Simulation summary

Q: What does r²SCAN give for Ir₇Pt (space group Fm3̄m)?
A: The a-axis lattice constant is 7.712 Å.

Task: estimate the TPSS result for a neutral Si vacancy (site 7 of 7) in SnSi7C2 (space group Cm) (30-atom cell, from the pure elements) (remark: doubtful: it includes the strain energy of another functional's geometry).
Answer: ΔE_f 2.08 eV

Task: estimate the rSCAN result for S substituting for C in Ti2C (space group Fd-3m) (25% S).
Answer: density of states N(E) averaged over approximately E_F ± 0.4 eV 0.760 states/eV per atom

Q: What does PET-MAD-S 1.6 (machine-learned potential) give for Nb₆Cu₇ (space group R3̄m)?
A: The K_0 is 162 GPa.

Q: What does mBEEF give for the (010) surface of TiCoNi4Al4 (space group Cm) (4.1 Å film)?
A: The density of states N(E) averaged over approximately E_F ± 0.2 eV is 0.701 states/eV per atom.

Task: estimate the r²SCAN result for the Rh₂Sn (110) surface (space group Pnma) (6.7 Å thick layer).
Answer: average nearest-neighbor distance ⟨d_NN⟩ 2.638 Å, extent of the slab's atomic coordinates along the surface normal 5.496 Å and smallest interatomic separation 2.583 Å

Q: What does PBEsol give for Hf2Au8Zn (space group Immm)?
A: The calculated band gap is 0.00 eV.

Q: What does EAM (force field) give for Fe₂Co₃Pd (space group P3m1)?
A: The K_0 is 156 GPa.